Compound  Case  Method  Remark  Result
Si(001)-2×1 surface without adsorbates  band of the Ge-H stretch of GeH bonded to Ge and two Si (one mode per cell) at the reacting site after the step PH3(g) → PH2* + H* (at the two atoms of one dimer (bare Ge and bare Ge)), 2.4 nm² cell  PBEsol  not checked against measurements; the product may have lower forms  IR band intensity per simulation cell (electric field along the surface normal) 15 km/mol
NH2-functionalized (101) face of α-cristobalite SiO2 (4.9 groups/nm²)  band of the twist of NH2 bonded to Hf and Si (mixed with the wag of NH2 bonded to Hf and Si; the lower in wavenumber of 2 such; one mode per cell) at the reacting site after the step N-H* + HfCl4 → N-HfCl3* + HCl, 1.6 nm² cell  PBEsol  not checked against measurements; one of several forms of this termination; the product may have lower forms; rough, from few k-points  I_IR per cell (in-plane, x + y) 110 km/mol